First-principles data

compound, symmetry, case, method, remark, surface energy [J/m^2]
Zr₃Mn₃Ge₂Si(101̄0) surface, "P6̄2m, No. 189", 22.7 Å thick, HSE06, doubtful: it includes the strain energy of another functional's geometry, 2.3
Sc6As5Se, C2/m, "(010) surface, 17.2 Å film", r²SCAN-L, doubtful: it includes the strain energy of another functional's geometry, 1.5
HfTaN(100) surface, "P4/nmm, No. 129", 8.2 Å thick, MACE-MPA-0 (machine-learned potential), -, 2.3
AgAuPdSn, P3m1, "(11-20) surface, 4.6 Å film", SevenNet-0 (machine-learned potential), -, 0.7